Compound; Space group; System; Method; Remark; Result
Nb on Ru's site in amorphous Ru37Ta37N26; -; mean over sites; r2SCAN; a learned potential made the glass; "Bader charge of Nb 1.03 e; Bader volume of Nb 13.9 Å³; magnetic moment of Nb 0 μB; distance from Nb to its nearest atom 2.30 Å"
Nb_Cu substitutional defect in amorphous Cu50Ta50; -; mean over sites; r2SCAN; a learned potential made the glass; "Bader charge of Nb 0.37 e; Bader volume of Nb 15.4 Å³; magnetic moment of Nb 0 μB; distance from Nb to its nearest atom 2.50 Å"
palladium silicide; P-62m; Nb diffusion by exchange with a vacancy, on Pd's site, paired with a vacancy of Pd; r2SCAN; -; "Bader charge of Nb (at the transition state) 1.19 e; magnetic moment of Nb (at the transition state) 0 μB; relaxation volume (at the transition state) 5.7 Å³; shortest Nb-Si distance (at the transition state) 2.57 Å; shortest Nb-Pd distance (at the transition state) 2.80 Å"
an extra Nb atom in amorphous TaC; -; relaxed from the largest voids, mean over sites; r2SCAN; a learned potential made the glass; "Bader charge of Nb (at rest) 1.29 e; Bader volume of Nb (at rest) 13.7 Å³; magnetic moment of Nb (at rest) 0 μB; distance from Nb to its nearest atom (at rest) 2.17 Å"
monoclinic ZrO2; P21/c; Nb on Zr's site next to Sr on Zr's site, charge -1, atom: Nb with 7 O at 1.84 to 2.26 Å, part of the defect; r2SCAN; -; Bader charge of Nb (ground state) 2.80 e
molybdenum; Im-3m; brittle cleavage along a (100) sheet of Nb solutes occupying Mo lattice sites, 2.52 Nb per nm² or 1 per 4 primitive cells of the plane, neutral cell, cut between atomic planes 1.58 Å apart, with Nb on the relaxed surface after cleaving; r2SCAN; "may be of another magnetic state; r2SCAN probably overstates the clean faces' magnetism"; "Bader charge of Nb 0.43 e; shortest Nb-Mo distance 2.551 Å; height of Nb above the outermost host atom 0.10 Å"